First-principles data

r2SCAN meta-GGA predicts that B replacing N (B_N) (next to 2 Ti and 4 Zr) in HfN6TiZr4 (space group Pm, monoclinic) (1 in every 12 substituted) has a cell parameter a of 5.583 Å, a b-axis length of 3.219 Å, a c-axis lattice parameter of 7.862 Å, a doped-site bond distance d_avg, averaged over the 6 nearest neighbours of 2.263 Å and a relative change in mean atomic volume of 1.636 %. DFT (PBEsol) gives a neutral Cl antisite on the Br site (Cl_Br) in a sheet of BrClZr (36 atoms per supercell) (remark: doubtful) an E_vac − E_VBM of 4.0 eV. r2SCAN meta-GGA gives CGa4N3Zr8 (space group P-3m1, trigonal) a cell parameter a of 3.287 Å and a c-axis lattice parameter of 27.91 Å. r2SCAN+SOC gives a neutral Ba vacancy (V_Ba) (4-fold site) in Ba8Pt5 (space group Amm2, orthorhombic) (Pt-rich case, periodic cell with 26 atoms) (remark: doubtful: it includes the strain energy of another functional's geometry) a defect formation energy of 0.4 eV. BEEF-vdW gives the (100) surface of Ag2CuSnSe4 (space group I-42m) (5.7 Å film) a work function of 5.3 eV. SevenNet-0 (machine-learned potential) gives Mg3MnO4 (space group I4/mmm) (remark: not the ground state) an average volume per atom of 10 A^3/atom. DFT (PBEsol) gives Au2CoLa5 (100) (space group Pbam, orthorhombic) (film thickness 9.0 Å) a specific surface energy of 0.7 J/m^2. MVS predicts that Ba3Pt7Pd2 (space group C2/m) has a DOS near EF (about ±0.4 eV) of 0.491 states/eV per atom. HSE06 hybrid DFT predicts that Sb substituting for Se (site 2 of 3) in a sheet of CuNb2Se6 (1 in 18) (remark: doubtful) has a work function of 5.3 eV. r2SCAN meta-GGA predicts that a neutral Cr vacancy (V_Cr) in CrPTa (space group P31m, trigonal) (27 atoms per supercell) (remark: doubtful) has a mean outward NN displacement Δr around the defect of -0.027 Å and a maximum host-atom displacement of 0.164 Å. DFT (PBEsol) predicts that ordered Hf0.75Ti0.25N (space group P4/mmm, tetragonal) has a DOS near EF (about ±0.4 eV) of 0.354 states/eV per atom. HSE06 hybrid DFT gives Zn replacing Si (Zn_Si) in Hf5Si3 (space group P6_3/mcm, hexagonal) (1 in every 12 substituted) a DOS near EF (about ±0.4 eV) of 0.354 states/eV per atom. DFT-LDA gives the (110) surface of Sc5RhAu4 (space group P4/mmm) (4.7 Å film) a DOS near EF (about ±0.2 eV) of 0.931 states/eV per atom. r2SCAN+SOC predicts that a neutral Al vacancy (V_Al) (site 4 of 5) in Al12Ga3Zn (space group P4/mmm, tetragonal) (32-site supercell, all Δμ = 0 relative to the elemental phases) (remark: doubtful) has a defect formation energy of 0.3 eV. r2SCAN meta-GGA gives HfNbZn8Zr2 (space group Cm, monoclinic) a DOS near EF (about ±0.4 eV) of 0.861 states/eV per atom. r2SCAN+SOC predicts that a neutral Ge vacancy (V_Ge) (next to 1 Ge, 4 Si and 5 W) in ordered W0.75Mo0.25GeSi (space group P4mm, tetragonal) (48 atoms per supercell) has a DOS near EF (about ±0.4 eV) of 0.231 states/eV per atom. HISS gives a (110) film of O2RbSc (around 10 Å in thickness, indices relative to the ordered structure's axes, outermost Rb exchanged for Na) a computed Eg^dir of 4.826 eV. r2SCAN meta-GGA gives CoTa2 (100) (space group I4/mcm, tetragonal) (film thickness 9.1 Å) a work function of 3.6 eV. DFT (PBEsol) predicts that the (11-20) surface of Mn2AuN (space group R-3m) (4.3 Å film) (remark: doubtful) has a specific surface energy of 1.8 J/m^2. PBEsol+SOC gives the (0001) surface of MgMn2F6 (space group R-3) (10.1 Å film) (remark: doubtful: it includes the strain energy of another functional's geometry) a specific surface energy of 0.1 J/m^2. r2SCAN meta-GGA gives Ge substituting for Si in Bi2Si2O7 (space group C2/m) (1 in 6) a cell parameter a of 7.129 Å, a b-axis length of 9.264 Å, a c-axis lattice parameter of 4.748 Å, a doped-site bond distance d_avg, averaged over the 4 nearest neighbours of 1.746 Å and a relative change in mean atomic volume of 1.169 %. DFT (PBEsol) predicts that ordered InAs0.8Sb0.2 (100) (space group Imm2, orthorhombic) (film thickness 8.7 Å) has an EA of 4.0 eV. r2SCAN meta-GGA predicts that BaCu2Si (10-10) (space group P6_3/mmc, hexagonal) (film thickness 3.6 Å) (remark: doubtful) has a work function of 3.0 eV. r2SCAN meta-GGA gives Al2AuZr2 (space group C2/m, monoclinic) a DOS near EF (about ±0.4 eV) of 0.562 states/eV per atom.